{"compound": "IrTi₃", "space_group": "Cccm", "system": "non-spin-polarized", "method": "PBE", "energy of formation [eV per atom]": -0.57}
{"compound": "SnSrTl₂Te₄", "space_group": "I4̄2m", "method": "r2SCAN+rVV10", "bulk modulus [GPa]": 24}
{"compound": "CrTi₃C₄", "space_group": "Pm3̄m", "system": "non-spin-polarized", "method": "r2SCAN", "energy of formation [eV per atom]": -0.60}
{"compound": "K3Pd(CN)3", "space_group": "P-62m", "method": "r2SCAN", "net moment [μB per atom]": 0.00}
{"compound": "Li2LuYO4", "space_group": "I-4m2", "method": "r2SCAN", "net moment [μB per atom]": 0.00}
{"compound": "SnCuEu", "space_group": "P6₃/mmc", "method": "r2SCAN+rVV10", "largest atomic moment [μB]": 6.78, "magnetisation [T]": 0.00, "size of the spin polarisation at Fermi level [%]": 0.0, "lead of parallel spins over the best other order [meV per magnetic atom]": -26}
{"compound": "Mo₃TiZr₂", "space_group": "R3̄m", "method": "PBE", "density [g/cm³]": 7.80, "energy above competing phases [meV/atom]": -41, "cohesive energy [eV/atom]": 6.24, "states at Fermi level [per eV per atom]": 0.79}
{"compound": "Fe₂O₃", "space_group": "P4₂/m", "method": "r2SCAN+U", "largest atomic moment [μB]": 3.77, "magnetisation [T]": 0.00, "lead of parallel spins over the best other order [meV per magnetic atom]": -297, "experimental value": "Fe2O3 (α, corundum, R-3c): ordered moment 5 μB (for Fe, approximate, neutron diffraction); Fe2O3 (γ, Fd-3m): saturation magnetisation 0.5 T (powder, acicular recording particles, rounded value)"}
{"compound": "MnBa₂SbO₆", "space_group": "Fm3̄m", "method": "PBE", "energy of formation [eV per atom]": -2.12}
{"compound": "Cs2HgSn", "space_group": "Cmme", "method": "r2SCAN", "density [g/cm³]": 5.03, "energy above competing phases [meV/atom]": 55, "cohesive energy [eV/atom]": 1.57}
{"compound": "L12 Pt₃Lu", "space_group": "Pm3̄m", "method": "PBE", "density [g/cm³]": 18.53, "energy above competing phases [meV/atom]": -192, "cohesive energy [eV/atom]": 6.22, "states at Fermi level [per eV per atom]": 0.81}
{"compound": "YPtSb", "space_group": "F-43m", "method": "r2SCAN", "bulk modulus [GPa]": 108}
{"compound": "PtSeCl", "space_group": "C2/m", "method": "r2SCAN+rVV10", "density [g/cm³]": 7.27, "energy above competing phases [meV/atom]": 73, "cohesive energy [eV/atom]": 3.85}
{"compound": "Mn₂Ba₃O₅", "space_group": "I2₁3", "method": "r2SCAN+U", "net moment [μB per atom]": 0.00}
{"compound": "PtCuF₆", "space_group": "P1̄", "method": "r2SCAN", "remark": "the magnetic order is undecided", "net moment [μB per atom]": 0.12}
{"compound": "MnMo2O7", "space_group": "R-3", "method": "r2SCAN+U", "calculated band gap [eV]": 2.43}